DFT results

formula & space group & case & method & remark & result \\
\hline
ordered Sn0.25Ge0.375Si0.375 & Cm & - & r2SCAN & - & V/N 24.5 A^3/atom \\
orthorhombic Cu3LaBa2O7 & - & -3% uniaxial strain along [001], other dimensions held & optB88-vdW & doubtful & electronic DOS in a window of about ±0.4 eV centered on the Fermi energy 0.386 states/eV per atom \\